{"compound": "beta-silicon nitride", "system": "Bi_Si, on 1 of 12 sublattice sites", "method": "PBE+D3(BJ)", "remark": "doubtful", "cell spin magnetic moment [μB]": 0.500, "maximum spin magnetic moment on a single atom [μB]": 0.090}